Simulation summary

formula  case  functional  remark  result
clean RuAl(110) surface  ordered monolayer of the phosphonic acid C6H6F9O3P (R-PO(OH)2 → RPO3H* + ½ H2, R = 1H,1H,2H,2H-perfluorohexyl), 2.66 molecules/nm², 1 per cell  rev-vdW-DF2  r2SCAN+rVV10's magnetism here may be an artefact  number of gauche bonds in the tails 0 per cell; mean number of bonds to the surface 2 per molecule; mean bond length from the molecule's O to the surface's Al 1.90 Å
bare tetragonal SrTiO3(001), TiO2-ended  ordered monolayer of the carboxylic acid C5H10O2 (R-COOH → RCOO* + H*, R = butyl, H* on a surface anion), 3.3 molecules/nm², 1 per cell  rev-vdW-DF2  -  number of gauche bonds in the tails 0 per cell; mean number of bonds to the surface 2 per molecule; mean bond length from the molecule's O to the surface's Ti 2.06 Å